Simulation summary

r²SCAN+DMFT at 600 K, paramagnetic, with an assumed rate for phonons run on RuSb2O6 (#136) (remark: with mostly assumed scattering) finished: ρ_DMFT(600 K) = 712 μΩ·cm, thermopower at 600 K from DMFT = -104.1 μV/K
r²SCAN+DMFT at 600 K with a fixed double counting, paramagnetic, with an assumed rate for phonons run on Co4Fe (#87), double counting: fixed, bands: r2scan, kelvin: 600 finished: ρ_DMFT(600 K) = 29 μΩ·cm
r²SCAN+DMFT at 600 K with a fixed double counting, paramagnetic, with an assumed rate for phonons run on Al6Fe6Sc (#71) finished: ρ_DMFT(600 K) = 132 μΩ·cm, paramagnetic-state thermoelectric power at 600 K from dynamical mean-field theory = 0.0 μV/K
r²SCAN+DMFT at 600 K with a fixed double counting, paramagnetic, with an assumed rate for phonons run on Fe13Si3 (#221) finished: ρ_DMFT(600 K) = 152 μΩ·cm, thermopower at 600 K from DMFT = -15.7 μV/K
r²SCAN+DMFT at 600 K with a fixed double counting, paramagnetic, with an assumed rate for phonons run on ScMn6Sn6 (P6/mmm) finished: ρ_DMFT(600 K) = 227 μΩ·cm, paramagnetic-state thermoelectric power at 600 K from dynamical mean-field theory = -3 μV/K
r²SCAN+DMFT at 600 K with a fixed double counting, paramagnetic, with an assumed rate for phonons run on MoFeB (Pnma) finished: ρ_DMFT(600 K) = 93 μΩ·cm
r²SCAN+DMFT at 600 K with a fixed double counting, paramagnetic, with an assumed rate for phonons run on GaFe14Ge (#65) finished: ρ_DMFT(600 K) = 106 μΩ·cm, paramagnetic-state thermoelectric power at 600 K from dynamical mean-field theory = 2 μV/K
r²SCAN+DMFT at 600 K with a fixed double counting, paramagnetic, with an assumed rate for phonons run on Fe2TbGe2 (#139) finished: ρ_DMFT(600 K) = 165 μΩ·cm